At the HSE level, O interstitial near the amorphous HfO2/amorphous InGaZnO4 interface (1.1 Å inside amorphous InGaZnO4 from interface 1, 1×Hf + 1×O + 1×Zn bonding in charge state +2, 2×In + 1×Zn in charge state -2) (remark: one site in one model; a metastable level; includes a wider rearrangement of the stack; the defect moves or rebonds away from this site; this method missed its lab check; includes rebonding) shows a vertical level above valence band of amorphous InGaZnO4 (charge +1 to 0) of 2.94 eV, a relaxation energy after the vertical transition (charge +1 to 0) of 1.78 eV and a mass-weighted displacement ΔQ between the charge states (+1/0) of 23.0 amu^½ Å.